With PBEsol, we obtain for the (110) facet of Ru-Fe-Sn compound Ru2FeSn in Fm-3m, no. 225 (6.5 Å film) a mean nearest-neighbour (NN) spacing of 2.581 Å, a vertical distance between the film's topmost and bottommost nuclei of 4.910 Å and a minimum interatomic distance of 2.538 Å.

Calculations on the (010) facet of InCuSSe in Cc, no. 9 (8.1 Å film) with PBE yield a mean nearest-neighbour (NN) spacing of 2.361 Å, a vertical distance between the film's topmost and bottommost nuclei of 6.421 Å and a minimum interatomic distance of 2.217 Å.